First-principles data

When Zr$_{3}$ScN$_{5}$ (Pbam, no. 55) is calculated with r2SCAN meta-GGA, the E$_{form}$ is -1.84 eV per atom. We ran r²SCAN+U on PtNiGeO$_{5}$ (P-1, no. 2) and found that its largest site-resolved magnetic moment is 1.65 μ_B, its μ$_{0M}$ is 0.00 T and its min(E$_{non}$-FM) − E$_{FM}$ is -1 meV per magnetic atom.